Computed values

formula	case	theory	remark	result
a 6-atom Mn cluster on Cu(111)	lowest heaped or upright form	r²SCAN+rVV10	-	shortest Mn-Mn distance within the cluster 2.52 Å; shortest distance to a surface Cu atom 2.43 Å; net Bader charge on the cluster 1.80 e; net Hirshfeld spin moment on the cluster 9.7 μB; adhesion energy against the free cluster frozen in this shape (positive if bound) 10.09 eV
Mn_2 on monolayer h-BN	lowest-energy structure lying parallel to the surface	r²SCAN+rVV10	-	shortest Mn-Mn distance within the cluster 2.61 Å; shortest distance to a surface N atom 2.45 Å; net Bader charge on the cluster 0.38 e; net Hirshfeld spin moment on the cluster 10.0 μB; adhesion energy against the free cluster frozen in this shape (positive if bound) 0.45 eV
supported Mn_6 cluster on a single layer of WSe<sub>2</sub>	most stable three-dimensional or standing geometry	r²SCAN+rVV10	the program warned about an electronic state	shortest Mn-Mn distance within the cluster 2.55 Å; shortest distance to a surface Se atom 2.61 Å; net Bader charge on the cluster 1.45 e; net Hirshfeld spin moment on the cluster 0.1 μB; adhesion energy against the free cluster frozen in this shape (positive if bound) 2.07 eV
a 5-atom Mn cluster on bare GaN(10-10)	lowest heaped or upright form	r²SCAN+rVV10	-	shortest Mn-Mn distance within the cluster 2.54 Å; shortest distance to a surface N atom 1.94 Å; net Bader charge on the cluster 1.73 e; net Hirshfeld spin moment on the cluster 4.2 μB; adhesion energy against the free cluster frozen in this shape (positive if bound) 8.56 eV
supported Mn_3 cluster on a single layer of MoS<sub>2</sub>	most stable three-dimensional or standing geometry	r²SCAN+rVV10	-	shortest Mn-Mn distance within the cluster 2.60 Å; shortest distance to a surface S atom 2.26 Å; net Bader charge on the cluster 1.47 e; net Hirshfeld spin moment on the cluster 3.6 μB; adhesion energy against the free cluster frozen in this shape (positive if bound) 3.03 eV
4-atom manganese cluster on the (110) surface of tungsten	most stable three-dimensional or standing geometry	r²SCAN+rVV10	its magnetic state differs between methods	shortest Mn-Mn distance within the cluster 2.65 Å; shortest distance to a surface W atom 2.60 Å; net Bader charge on the cluster 0.68 e; net Hirshfeld spin moment on the cluster 7.9 μB; adhesion energy against the free cluster frozen in this shape (positive if bound) 8.96 eV
supported Mn_2 cluster on a single layer of WS<sub>2</sub>	lowest-energy structure lying parallel to the surface	r²SCAN+rVV10	its magnetic state differs between methods	shortest Mn-Mn distance within the cluster 2.67 Å; shortest distance to a surface S atom 2.50 Å; net Bader charge on the cluster 1.00 e; net Hirshfeld spin moment on the cluster 9.5 μB; adhesion energy against the free cluster frozen in this shape (positive if bound) 1.54 eV
4-atom manganese nucleus on the graphene surface	most stable three-dimensional or standing geometry	r²SCAN+rVV10	-	shortest Mn-Mn distance within the cluster 2.53 Å; shortest distance to a surface C atom 2.34 Å; net Bader charge on the cluster 1.08 e; net Hirshfeld spin moment on the cluster 1.2 μB; adhesion energy against the free cluster frozen in this shape (positive if bound) 1.01 eV
adsorbed manganese cluster of 6 atoms on clean distorted cubic TaN(100)	lowest-energy structure lying parallel to the surface	DFT-PBEsol	a soft, vacancy-free slab, unlike the real crystal	shortest Mn-Mn distance within the cluster 2.63 Å; shortest distance to a surface N atom 1.90 Å; net Bader charge on the cluster 1.13 e; net Hirshfeld spin moment on the cluster 21.6 μB; adhesion energy against the free cluster frozen in this shape (positive if bound) 13.20 eV